Calculated properties

| Crystal | Space group | Case | Theory | Remark | Result |
|---|---|---|---|---|---|
| Ti3S2Te4 | P3m1 | - | r²SCAN+rVV10 | - | lowest q = 0 optical phonon frequency ν_opt (minus sign if imaginary) 20.28 1/cm |
| orthorhombic O8 Si1 Ti1 Zr2 | Cmm2, orthorhombic | - | DFT-PBEsol | without LO-TO splitting | highest-frequency Γ mode without LO–TO splitting 811 1/cm |
| orthorhombic intermetallic InSn₂ | Pnnm, orthorhombic | - | DFT-r2SCAN | doubtful: it relaxed to a cell whose proportions differ from the given one's by over 8% | near-Fermi-level density of states (DOS, window half-width ≈ 0.2 eV) 0.561 states/eV per atom; ħω_p (directional average) 5.129 eV; bulk resistivity × MFP, directional mean 15.17 10⁻¹⁶ Ω m² |
| orthorhombic BaMg₃O₄ (barium magnesium oxide) | Cmmm, orthorhombic | - | DFT-PBEsol | - | cell volume per atom 12.3 Å³/atom |
| cristobalite-like BPO₄ | - | at a pressure of 8 GPa | HSE03 | - | theoretical smallest valence-to-conduction band gap at the same k-point 10.28 eV |
| monoclinic Br1 Cl1 H2 O2 Pb1 Sr1 | Cm, monoclinic | - | PBEsol+D3(BJ) | - | theoretical electronic band gap 3.16 eV |
| tetragonal intermetallic MnRh₂Al₃ | P4/mmm, tetragonal | - | vdW-DF-cx | - | near-Fermi-level density of states (DOS, window half-width ≈ 0.4 eV) 0.399 states/eV per atom; spin polarization near the Fermi level -14.10 %; maximum atom-resolved spin moment 2.306 μ_B |
| trigonal intermetallic SrMgCu₂Ag₂ | P3̄m1, trigonal | - | PET-OMAD-S (machine-learned potential) | - | formation energy per atom -0.07 eV/atom |
| orthorhombic As1 Ba4 Cl5 | Immm, orthorhombic | - | DFT-r2SCAN | without LO-TO splitting | highest-frequency Γ mode without LO–TO splitting 186 1/cm |
| trigonal Be2 S5 Se1 Zn4 | P3m1, trigonal | - | DFT-PBEsol | - | cell volume per atom 18.0 Å³/atom |
| cubic intermetallic Pt₇Pd | Fm3̄m, cubic | - | DFT-r2SCAN | - | lowest q = 0 optical phonon frequency ν_opt (minus sign if imaginary) 91.98 1/cm |
| rhombohedral Pb2 S3 Se1 Sn2 | R3̄m, rhombohedral | uniaxial [0001] strain of -4.5%, laterally clamped | DFT-r2SCAN | without LO-TO splitting | highest-frequency Γ mode without LO–TO splitting 242 1/cm |
| cubic Ba₂TiTaO₆ (barium titanium tantalum oxide) | Fm3̄m, cubic | - | DFT-r2SCAN | - | cell volume per atom 13.3 Å³/atom |
| rhombohedral Ni₃Si₂ (nickel silicide) | R3̄m, rhombohedral | - | DFT-r2SCAN | - | lowest q = 0 optical phonon frequency ν_opt (minus sign if imaginary) 78.41 1/cm |
| tetragonal Hg1 Se4 Si1 Tl2 | I4̄2m, tetragonal | +3% (100) biaxial strain | DFT-r2SCAN | without LO-TO splitting | highest-frequency Γ mode without LO–TO splitting 393 1/cm |
| AgMgRhH6 | F-43m | - | DFT-PBEsol | - | electron band mass 0.59 mₑ |
| rhombohedral MnHfBr₆ (manganese hafnium bromide) | R3̄, rhombohedral | - | DFT-r2SCAN | - | cell volume per atom 28.9 Å³/atom |
| rhombohedral CuAlTe₂ (copper aluminum telluride) | R3m, rhombohedral | - | DFT-PBEsol | - | cell volume per atom 26.9 Å³/atom |
| NbReMo2Se8 | Pmm2 | - | rVV10 | - | formation energy per atom -0.52 eV/atom |
| WGe | P4/nmm | - | DFT-r2SCAN | without LO-TO splitting | highest-frequency Γ mode without LO–TO splitting 228 1/cm |
| monoclinic As4 Cd4 Cs1 K2 Rb1 | C2/m, monoclinic | uniaxial strain ∥ [001]: -1.2% | MACE-MPA-0 (machine-learned potential) | - | strain energy per atom 0.804 meV atom⁻¹; uniaxial stress σ (positive in tension) -0.647 GPa |
| VMoF6 | R-3 | +2.25% uniaxial strain along [11-20], other dimensions held | HISS | - | total magnetic moment per atom 0.62 μB per atom |
| cubic Mg2 Se4 Si1 | Fd3̄m, cubic | - | optB88-vdW | - | polycrystalline longitudinal elastic wave velocity vl 5.018 km s⁻¹; transverse wave speed cT in a polycrystalline solid 2.719 km s⁻¹; θD from the mean sound velocity 317.6 K |
| trigonal C9 Ge7 | P3m1, trigonal | - | DFT-PBEsol | - | lowest q = 0 optical phonon frequency ν_opt (minus sign if imaginary) 62.32 1/cm |